Calculated properties

- Ba4Al6O12Se in I-43m: MN15-L calculated lowest direct band-gap energy E_dir 2.673 eV
- C12H24N2S2 in P-1: evGW@r2SCAN calculated lowest direct band-gap energy E_dir 5.441 eV
- CuAlF4 in P-43m, under an applied pressure of 2 GPa: GW (G₀W₀@LDA) calculated lowest direct band-gap energy E_dir 4.207 eV
- Mg2CdS2Te in Cmc21, in the Mg2ZnS2Te lattice: hybrid DFT (HSE06) calculated lowest direct band-gap energy E_dir 3.332 eV